At the r²SCAN+rVV10 level, Ir2RhNi2 [C2/m, No. 12] (remark: the magnetic order is undecided) shows a max. atomic moment of 0.14 μB, a μ_0M_s of 0.06 T and a magnitude of the spin polarisation P at the Fermi energy of 4 %. According to DFT-r2SCAN, CaLi2As [R3m, No. 160] has a max. atomic moment of 0.10 μB and a μ_0M_s of 0.00 T. At the DFT-r2SCAN level, V3SrO9 [C2221, No. 20] (remark: the magnetic order is undecided) shows a max. atomic moment of 0.37 μB, a μ_0M_s of 0.05 T and an energetic preference for ferromagnetism over the lowest-lying alternative ordering of 0.0 meV per magnetic atom. According to r²SCAN+U, Cs5NiO6 [P-1, No. 2] (remark: the magnetic order is undecided) has a max. atomic moment of 0.80 μB, a μ_0M_s of 0.04 T and an energetic preference for ferromagnetism over the lowest-lying alternative ordering of 0.0 meV per magnetic atom. At the DFT-r2SCAN level, TaMgN2 [P63/mmc, No. 194] (remark: the magnetic order is undecided) shows a max. atomic moment of 0.25 μB, a μ_0M_s of 0.20 T, a magnitude of the spin polarisation P at the Fermi energy of 60 % and an energetic preference for ferromagnetism over the lowest-lying alternative ordering of 0.0 meV per magnetic atom. At the r²SCAN+U level, La5Mo2O12 [C2] shows a max. atomic moment of 1.04 μB and a μ_0M_s of 0.00 T. At the DFT-r2SCAN level, CrAl2O6 [P42/mnm, No. 136] shows a max. atomic moment of 0.85 μB, a μ_0M_s of 0.00 T, a magnitude of the spin polarisation P at the Fermi energy of 98 % and an energetic preference for ferromagnetism over the lowest-lying alternative ordering of 24 meV per magnetic atom. According to DFT-r2SCAN, Fe4Ge [I4/m] has a max. atomic moment of 2.71 μB, a μ_0M_s of 1.98 T, a magnitude of the spin polarisation P at the Fermi energy of 35 % and an energetic preference for ferromagnetism over the lowest-lying alternative ordering of 73 meV per magnetic atom. According to r²SCAN+U, CrAcO4 [P21/c, No. 14] has a max. atomic moment of 0.77 μB, a μ_0M_s of 0.13 T and an energetic preference for ferromagnetism over the lowest-lying alternative ordering of 1 meV per magnetic atom. According to r²SCAN+U, FePt3O6 [Cmmm] has a max. atomic moment of 3.54 μB, a μ_0M_s of 0.00 T and an energetic preference for ferromagnetism over the lowest-lying alternative ordering of -4 meV per magnetic atom. At the r²SCAN+rVV10 level, Al11Mn13Cu4Te32 [P3m1, No. 156] (remark: the magnetic order is undecided) shows a max. atomic moment of 4.39 μB, a μ_0M_s of 0.09 T, a magnitude of the spin polarisation P at the Fermi energy of 99 % and an energetic preference for ferromagnetism over the lowest-lying alternative ordering of -61 meV per magnetic atom. At the DFT-r2SCAN level, A15 V3Si [Pm-3n] (remark: the magnetic order is undecided) shows a max. atomic moment of 0.18 μB, a μ_0M_s of 0.17 T, a magnitude of the spin polarisation P at the Fermi energy of 32 % and an energetic preference for ferromagnetism over the lowest-lying alternative ordering of 4 meV per magnetic atom. According to DFT-r2SCAN, Be4Mn [R-3m, No. 166] has a max. atomic moment of 2.38 μB, a μ_0M_s of 0.00 T and a magnitude of the spin polarisation P at the Fermi energy of 0.00 %. According to DFT-r2SCAN, Mn2MgLiGeAs [Pmm2, No. 25] has a max. atomic moment of 4.05 μB, a μ_0M_s of 0.00 T and an energetic preference for ferromagnetism over the lowest-lying alternative ordering of -343 meV per magnetic atom. At the DFT-r2SCAN level, Ho2CsTe3 [P-6m2, No. 187] (remark: 4f moments left out; the magnetic order is undecided) shows a max. atomic moment of 0.06 μB, a μ_0M_s of 0.01 T, a magnitude of the spin polarisation P at the Fermi energy of 19 % and an energetic preference for ferromagnetism over the lowest-lying alternative ordering of 0.0 meV per magnetic atom. At the r²SCAN+U level, W3Al6O16 [P-1, No. 2] shows a max. atomic moment of 0.56 μB, a μ_0M_s of 0.00 T and an energetic preference for ferromagnetism over the lowest-lying alternative ordering of -2 meV per magnetic atom. At the DFT-r2SCAN level, CoWZr [Imma, No. 74] shows a max. atomic moment of 1.38 μB, a μ_0M_s of 0.00 T, a magnitude of the spin polarisation P at the Fermi energy of 0.00 % and an energetic preference for ferromagnetism over the lowest-lying alternative ordering of -23 meV per magnetic atom. At the DFT-r2SCAN level, TiSc3B8 [Cmmm, No. 65] shows a max. atomic moment of 0.06 μB, a μ_0M_s of 0.02 T and a magnitude of the spin polarisation P at the Fermi energy of 11 %. At the DFT-r2SCAN level, GdW2O6N [Pa-3] (remark: the magnetic order is undecided) shows a max. atomic moment of 6.86 μB, a μ_0M_s of 0.37 T and an energetic preference for ferromagnetism over the lowest-lying alternative ordering of 0.0 meV per magnetic atom. At the DFT-r2SCAN level, Mn6MoO12 [R-3] shows a max. atomic moment of 3.28 μB, a μ_0M_s of 0.00 T and an energetic preference for ferromagnetism over the lowest-lying alternative ordering of -6 meV per magnetic atom. At the DFT-r2SCAN level, CrGeO3 [P-31m, No. 162] shows a max. atomic moment of 2.36 μB, a μ_0M_s of 0.00 T and an energetic preference for ferromagnetism over the lowest-lying alternative ordering of -93 meV per magnetic atom. At the DFT-r2SCAN level, discandium carbide [R-3m, No. 166] (remark: the magnetic order is undecided) shows a max. atomic moment of 0.02 μB, a μ_0M_s of 0.04 T and a magnitude of the spin polarisation P at the Fermi energy of 37 %. At the DFT-r2SCAN level, SnCo2Fe6 [R-3, No. 148] shows a max. atomic moment of 2.79 μB, a μ_0M_s of 2.04 T, a magnitude of the spin polarisation P at the Fermi energy of 27 % and an energetic preference for ferromagnetism over the lowest-lying alternative ordering of 285 meV per magnetic atom. At the r²SCANh level, VMgSiO4 [Imma, No. 74] shows a max. atomic moment of 2.13 μB, a μ_0M_s of 0.00 T and an energetic preference for ferromagnetism over the lowest-lying alternative ordering of -262 meV per magnetic atom.